Calculated properties

crystal  symmetry  system  theory  remark  relaxation volume (far from the fault) [Å³]
carborundum  P63mc  S on C's site at the stacking fault (4,1) on (0001), 4H stacking, Zhdanov indices ordered towards the Si face, total charge 0 e  r2SCAN (VASP)  the charge may not stay on the guest  11.2